With vdW-DF-cx, we obtain for AgCu2Sn [P3m1] a volume of 17 Å³ per atom.
Calculations on hexagonal Th-Zn compound ThZn₂ [P6/mmm, No. 191] (in the ThNi₂ lattice) with r²SCAN (remark: doubtful) yield a mean Fermi velocity of 3.636 10⁵ m/s.
Calculations on Ti4VCN4 [Immm] (-0.5% biaxial strain in the (001) plane) with r²SCAN yield a lattice constant a of 2.975 Å, a lattice constant b of 4.194 Å, a lattice constant c of 15.04 Å, a density of 5.495 g/cm³, a mean distance to the nearest neighbour of 2.095 Å and a shortest distance from Ti to its first shell of neighbours of 2.091 Å.
With PET-MAD-S 1.6 (machine-learned potential), we obtain for MgReN2 [P63/mmc] (remark: without LO-TO splitting) a highest zone-center phonon frequency of 679 cm⁻¹.
Calculations on a 2D slab of tungsten oxide (WO₂) with GGA-PBEsol yield an ionization potential of 6.3 eV.
Calculations on double perovskite LiLa₂RuO₆ (+0.75% [010] uniaxial strain) with GGA-PBE (remark: not the ground state) yield a calculated band gap of 0.4 eV.
With r2SCAN+rVV10, we obtain for YSc2InN4 [I4/mmm] (+2.25% shear strain between [110] and [001]) an energy relative to the unstrained cell of 2.711 meV/atom and a shear stress of 3.067 GPa.
Calculations on tetragonal PbTiO₃ (under uniaxial strain of +3% in the [100] direction, other dimensions fixed) with HSE yield a calculated smallest direct gap of 3.920 eV.
With GGA-PBEsol, we obtain for hexagonal tungsten vanadium nitride (W₂VN₃) [P6̄, No. 174] a calculated band gap of 0.0 eV.
With HSE06@PBE, we obtain for trigonal tin nitride (Sn₃N₄) [P31c, No. 159] a calculated band gap of 1.4 eV. When Sn3N4 (γ, spinel, Fd-3m) is measured, the band gap is 1.6 eV (direct, approximate).
Calculations on tetragonal ytterbium tin tungsten oxide (YbSnWO₆) [P4mm, No. 99] with GGA-PBEsol (remark: 4f levels left out) yield a density of states within about 0.2 eV of the Fermi level of 0.701 states/eV per atom.
With GGA-PBEsol, we obtain for orthorhombic scandium germanide (ScGe) [Cmcm, No. 63] a formation energy of -0.9 eV per atom.
Calculations on a 2D slab of tantalum molybdenum sulfide (TaMoS₄) with GGA-PBEsol yield a lattice constant a of 3.232 Å, a lattice constant b of 5.607 Å, a mean distance to the nearest neighbour of 2.414 Å and a height between the outermost atoms of 3.113 Å.
Calculations on β-Si₃N₄ [P6₃/m, No. 176] (-0.75% [0001] uniaxial strain) with HSE06@PBE yield a calculated band gap of 6.0 eV. In experiments on unstrained Si3N4 (amorphous), the band gap is 5.0 eV (approximate value).
With r²SCAN, we obtain for cubic Ti-V compound TiV₂ [Fd3̄m, No. 227] (under uniaxial strain of +1.5% in the [111] direction, other dimensions fixed) a mean distance to the nearest neighbour of 2.656 Å, a shortest distance from Ti to its first shell of neighbours of 2.941 Å and a longest distance from Ti to its first shell of neighbours of 3.130 Å.
Calculations on SnGeSi4N8 [Pm] (-1.2% uniaxial strain along [100]) with GGA-PBE yield a longest distance from Sn to its first shell of neighbours of 2.037 Å and a mean transverse strain of 0.289 %.